crystal, case, theory, remark, impurity segregation energy with respect to the substitutional position in bulk Cu (negative = attractive) [eV]
La at the Σ5 symmetric tilt grain boundary on the (310) plane with [001] tilt axis in fcc Cu, "Cu substitutional site, 1.5 Å off the boundary plane, 1 solute/0.81 nm²", r2SCAN, this method missed its lab check; the solute relaxes over 1 Å off that site, -2.01